Computed values

| crystal | case | functional | remark | base-10 logarithm of the uptake rate on W(110) relative to SiO2 at 250 °C | base-10 logarithm of the uptake rate on W(110) relative to SiO2 at 350 °C |
|---|---|---|---|---|---|
| pair of bare W(110) and, as its reference, amorphous SiO2 with 4.1 OH/nm² | initial uptake of Hf(NO3)4 after the inhibitor acetylacetone (enol) (100 Pa; a full layer wherever it stays), P_prec = 10 Pa | transition-state theory on r2SCAN+rVV10 (no better than guessing on published processes) | this method missed its lab check on sticking probabilities; first steps on ideal surfaces, not a film's selectivity; one patch of a glass that a learned potential made; the slab has a lower form; this approach missed its lab check on selectivity; uptake on W(110) may be too high | 2.6 | 3.2 |